Computed values

Calculations on an O atom (of a hydroxyl; neighbours In at 2.14 Å (which has 5 O), In at 2.25 Å (5 O); H at 0.979 Å; 0.98 Å from the defect) at interstitial H (charge +1; as a hydroxyl; nearest metals In at 2.6 Å, In at 2.6 Å, In at 2.6 Å, Zn at 2.7 Å and Zn at 3.0 Å) in amorphous phase of InGaZnO$_4$ (3 K/ps quench) with LAK ΔSCF on r2SCAN geometries (remark: a learned potential made the glass; without the cell's charged background, about 0.2 eV higher per unit of positive charge) yield a ΔE$_B$(O 1s) with respect to the pristine-film O average of 1.12 eV. Calculations on an O atom (bonded to 2 Si at 1.66 Å with an angle of 175°; 1.5 Å from the defect's centre; 2.6 Å into the amorphous Si4O5N2 from the interface) at an O vacancy with added F (charge -1; 2.1 Å into the amorphous Si4O5N2 from the interface) in a stack of Si$_4$O$_5$N$_2$/Si(001) stack with r2SCAN ΔSCF on HSE06 geometries (remark: atoms' shifts narrowly missed their lab check; one small model of the interface) yield an O 1s chemical shift relative to the same atom in the absence of the defect of -0.43 eV. With r2SCAN ΔSCF on HSE06 geometries, we obtain for an O atom (bonded to 1 Si at 1.58 Å and 1 Hf at 2.06 Å with an angle of 98°; 5.4 Å from the defect's centre; 0.6 Å into the amorphous SiO2 from the interface) at an O vacancy with added H (charge -1; 0.3 Å into the amorphous SiO2 from the interface) in a stack of o-Hf$_{0.5}$Zr$_{0.5}$O$_2$(100) on a-SiO$_2$ (remark: atoms' shifts narrowly missed their lab check; one small model of the interface; the alloy is an ordered stand-in; atoms move off their sites; includes this model's interface dipole) an O 1s core-level shift vs. the average line in pristine orthorhombic Hf$_{0.5}$Zr$_{0.5}$O$_2$ of -0.31 eV. Calculations on an O atom (in Cl2MoO2; bonded to Mo) of reacted MoO2Cl2 (turned into Cl2FMoO2 (with F from the slab, on F and Sn)) on fluorinated rutile SnO2(110), with 4.7 terminal F and 4.7 bridging F per nm² (coverage 0.78 per nm²) with r2SCAN ΔSCF on r2SCAN+rVV10 geometries (remark: not checked against measurements; other products may be lower) yield an O 1s core-electron binding energy shift (ΔCEBE) relative to O bound to Mo in an isolated MoO$_2$Cl$_2$ molecule of -0.53 eV, an initial-state contribution to the oxygen 1s chemical shift from oxygen bonded to molybdenum in MoO$_2$Cl$_2$ vapour of 0.74 eV and a final-state component ΔE$_{final}$ of the O 1s shift from O bonded to Mo in MoO$_2$Cl$_2$ gas of -1.27 eV. With r2SCAN ΔSCF on HSE06 geometries, we obtain for an O atom (bonded to 3 Hf at 2.06 to 2.14 Å; 1.9 Å from the defect's centre; 6.9 Å into the amorphous HfO2 from the interface) at an O vacancy (charge +2; 6.6 Å into the amorphous HfO2 from the interface) in a stack of HfO$_2$/Si(001) stack (remark: atoms' shifts narrowly missed their lab check; one small model of the interface; not converged with the cell's size) an O 1s chemical shift relative to the same atom in the absence of the defect of 0.77 eV. With HSE06 ΔSCF, we obtain for an O atom (bonded to 3 Si at 1.74 to 1.96 Å; 4.2 Å from the defect's centre; 1.8 Å into the amorphous SiO2 from the interface) at an O vacancy (charge +2; 5.1 Å into the amorphous SiO2 from the interface) in a stack of SiO2 on Si3N4 (remark: atoms' shifts narrowly missed their lab check; one small model of the interface) a ΔBE(O 1s) vs. the interior mean of defect-free amorphous SiO$_2$ of 2.80 eV. With HSE06 ΔSCF on r2SCAN geometries, we obtain for an O atom (neighbours Ga at 1.88 Å (which has 4 O), Ga at 1.88 Å (4 O), Zn at 2.04 Å (3 O); 3.13 Å from the defect) at an O vacancy with one H 2.4 Å away (charge -1; as H on metal; the missing O was bonded to 1 Ga and 3 Zn; the metals nearest to the vacant site are Zn at 1.6 Å, Ga at 1.8 Å, Zn at 2.0 Å, Zn at 2.5 Å and Zn at 3.5 Å) in amorphous Ga-Zn-O with Ga:Zn = 1:2 (remark: not checked against measurements; a learned potential made the glass; metals trap two of the electrons, and in HSE06 such forms are almost never as stable as charge +1; without the cell's charged background, about 0.2 eV higher per unit of positive charge) a ΔE$_B$(O 1s) with respect to the pristine-film O average of -0.29 eV. Calculations on an O atom (in HO2; bonded to H and O, and to Hf of the surface; donating an H bond to O) of reacted H2O2 (split into HO2 (on Hf) and H (on O)) on clean monoclinic HfO$_2$(001) surface (adsorbed at an areal density of 0.95/nm²) with r2SCAN ΔSCF on r2SCAN+rVV10 geometries (remark: not checked against measurements; the surface is metastable, as it has a lower form; other products may be lower; less sure, as electrons probably drifted into a level that the hole pulls down) yield an O 1s core-level shift (CLS) referenced to the O with H and O as bonded neighbors in isolated gas-phase H$_2$O$_2$ of -1.71 eV and a final-state contribution to the O 1s core-level shift vs. gas-phase H$_2$O$_2$ O bonded to H and O of -2.90 eV. With r2SCAN ΔSCF, we obtain for an O atom (neighbours In at 2.09 Å (which has 5 O), In at 2.14 Å (5 O), Zn at 2.21 Å (4 O), In at 2.21 Å (5 O); 2.48 Å from the defect) at an O vacancy with one H 2.9 Å away (charge -1; as H on metal; the missing O was bonded to 2 In, 1 Ga and 1 Zn; the metals nearest to the vacant site are Ga at 1.4 Å, In at 2.0 Å, In at 2.2 Å, Zn at 2.4 Å and Ga at 3.2 Å) in amorphous InGaZnO_x (In/Ga/Zn molar ratio 3/1/1) (remark: not checked against measurements; a learned potential made the glass; the structure isn't a minimum in HSE06; it may ionize in a larger cell; metals trap two of the electrons, and in HSE06 such forms are almost never as stable as charge +1; without the cell's charged background, about 0.2 eV higher per unit of positive charge) a ΔE$_B$(O 1s) with respect to the pristine-film O average of -0.28 eV. Calculations on an O atom (bonded to 4 Hf at 2.12 to 2.21 Å; 2.6 Å from the defect's centre; 4.2 Å into the monoclinic HfO2(010) from the electrode's outer plane) at N on O's site (4.5 Å into the monoclinic HfO2(010) from the electrode's outer plane) in a stack of Mo(110)/m-HfO$_2$(010)/Mo(110) MIM structure with 5.6 added oxygen atoms per nm² with PBEsol ΔSCF on r2SCAN geometries (remark: atoms' shifts narrowly missed their lab check; one small model of the interface) yield an O 1s chemical shift relative to the same atom in the absence of the defect of -0.20 eV, an initial-state O 1s binding energy shift relative to the same atom in the defect-free structure of -0.19 eV and a core-hole screening contribution to the O 1s shift with respect to the same atom in the absence of the defect of -0.01 eV. With HSE06 ΔSCF on r2SCAN geometries, we obtain for a hydroxyl's O at interstitial H (charge -1; with two electrons trapped on metals) in amorphous In-Zn oxide (In:Zn = 2:1) (remark: a learned potential made the glass; without the cell's charged background, about 0.2 eV higher per unit of positive charge; most sites may ionize in a larger cell; some sites aren't minima in HSE06; most sites include a lasting rearrangement of the glass; most sites are probably less stable than at charge +1) a ΔE$_B$(O 1s) relative to the O average in the defect-free film (mean of 33 sites) of 1.10 eV, an O 1s chemical shift with respect to the average O 1s binding energy in the defect-free film, lowest of 33 sites of 0.42 eV, a XPS binding-energy shift of O 1s from the oxygen average in the defect-free film (highest value among 33 sites) of 1.83 eV, a mean O 1s core-level binding-energy shift over the 6 sites bonded to 2 In (relative to the O mean in the defect-free film) of 0.98 eV, a mean core-level binding-energy shift ΔE$_B$ of O 1s (7 sites bonded to 2 In and 1 Zn, zero at the O average of the defect-free film) of 1.32 eV and a mean O 1s core-level binding-energy shift over the 6 sites bonded to 3 In (relative to the O mean in the defect-free film) of 1.04 eV. Calculations on an O atom (bonded to N, and to Ru of the surface) of intact adsorbed Co(CO)3(NO) on clean Ru(0001) surface (adsorbed at an areal density of 0.99/nm²) with RPBE ΔSCF on r2SCAN+rVV10 geometries (remark: not checked against measurements; partly dissociated, with a bond stretched by over 18%) yield an O 1s BE shift (after adding the work function of the surface without adsorbates, reference: O attached to N in Co(CO)$_3$(NO) vapor) of -4.61 eV. Calculations on an O atom (bonded to 4 Hf at 2.08 to 2.30 Å; 3.8 Å from the defect's centre; 4.1 Å into the monoclinic HfO2(010) from the electrode's outer plane) at interstitial N (1.2 Å outside the electrode's outer plane) in a stack of Pt(111)/m-HfO$_2$(010)/Pt(111) MIM stack with r2SCAN ΔSCF (remark: atoms' shifts narrowly missed their lab check; one small model of the interface) yield an O 1s chemical shift relative to the same atom in the absence of the defect of 0.05 eV. With LAK ΔSCF on r2SCAN geometries, we obtain for an O atom (of a hydroxyl; neighbours Zn at 1.97 Å (which has 5 O), In at 2.18 Å (5 O); H at 0.974 Å; 0.97 Å from the defect) at interstitial H (charge -1; as a hydroxyl; nearest metals Zn at 2.5 Å, In at 2.6 Å, In at 2.6 Å, In at 2.7 Å and In at 3.1 Å) in amorphous In-Zn oxide (In:Zn = 5:1) (remark: a learned potential made the glass; it may ionize in a larger cell; metals trap two of the electrons, and in HSE06 such forms are almost never as stable as charge +1; includes a lasting rearrangement of the glass; without the cell's charged background, about 0.2 eV higher per unit of positive charge) a ΔE$_B$(O 1s) with respect to the pristine-film O average of 0.83 eV. With HSE06 ΔSCF on r2SCAN geometries, we obtain for an O atom (neighbours Ga at 1.82 Å (which has 4 O), Zn at 1.95 Å (4 O), In at 2.10 Å (6 O); 3.83 Å from the defect) at an O vacancy holding one H (charge -1; as H on metal; the missing O was bonded to 1 In and 2 Ga; nearest metals Ga at 1.8 Å, In at 2.4 Å, Ga at 2.8 Å, In at 3.4 Å and Ga at 3.5 Å) in amorphous InGaZnO_x (In/Ga/Zn molar ratio 3/2/1) (remark: not checked against measurements; a learned potential made the glass; it may ionize in a larger cell; metals trap two of the electrons, and in HSE06 such forms are almost never as stable as charge +1; without the cell's charged background, about 0.2 eV higher per unit of positive charge) a ΔE$_B$(O 1s) with respect to the pristine-film O average of 0.06 eV. Calculations on an O atom (bonded to 2 Zn at 1.99 to 2.04 Å, 1 Hf at 2.12 Å and 1 In at 2.22 Å; 2.8 Å from the defect's centre; 1.1 Å into the amorphous In3GaZn2O8 from the interface) at an O vacancy with added NH (charge 0; 0.1 Å into the amorphous In3GaZn2O8 from the interface) in a stack of amorphous HfO$_2$/amorphous In$_3$GaZn$_2$O$_8$ heterostructure with PBEsol ΔSCF on HSE06 geometries (remark: atoms' shifts narrowly missed their lab check; one small model of the interface; a lower structure may be missing) yield a ΔBE(O 1s) vs. the interior mean of defect-free amorphous In$_3$GaZn$_2$O$_8$ of -0.41 eV, an initial-state part of ΔE$_B$(O 1s) w.r.t. the mean E$_B$ of interior sites in amorphous In$_3$GaZn$_2$O$_8$ with the defect absent of -0.37 eV and a final-state contribution to the O 1s core-level shift relative to the mean line inside defect-free amorphous In$_3$GaZn$_2$O$_8$ of -0.04 eV.